First-principles data

| Formula | Symmetry | Case | Functional | Result |
|---|---|---|---|---|
| V4N3 | - | (100) thin film, about 8 Å thick | optB88-vdW | WF 3.8 eV |
| monoclinic Sr5Zn6 | C2/m | Mg_Zn (site 3 of 3), 1 in 18 | r2SCAN | substitution energy 0.6 eV |